First-principles data

VASP (PBE+U) gives GaN:Sb an E$_t$ − E$_v$ of 0.8243 eV, a classical barrier for hole capture of 0.306 eV, a deep-level transient spectroscopy (DLTS) peak temperature of 472 K and a radiative electron capture coefficient of 2.43 10⁻¹³ cm³/s.

HSE06+D3 predicts that thallium copper iodide (TlCuI$_2$) (#140) has a theoretical band-gap energy of 1.39 eV.